Computed values

## KNaGdTaO₅ (P4/nmm, #129), chlorine atom occupying an oxygen lattice site (6-fold site), site fraction 1/20
PBEsol results
net spin magnetic moment per cell: 27 μB
maximum local spin moment: 6.856 μB

## Cu2HgSiSe4 (Pmn21), Te substituting for Hg, 1 in 4
r2SCAN+D4 results
net spin magnetic moment per cell: 1.974 μB
maximum local spin moment: 0.441 μB

## CoPd₂Ni₉ (P4/mmm, #123), neutral vacancy on the nickel sublattice (site 2 of 4), supercell of 48 atoms
r2SCAN+rVV10 results
remark: doubtful
net spin magnetic moment per cell: 38.11 μB

## In₇NP₃As₃ (Imm2, #44), titanium atom occupying an indium lattice site (site 7 of 7), site fraction 1/14
r2SCAN+D3(BJ) results
remark: doubtful: the moment doesn't fit the electron count, so bands are partly filled on this k-mesh
net spin magnetic moment per cell: 0.875 μB
maximum local spin moment: 0.655 μB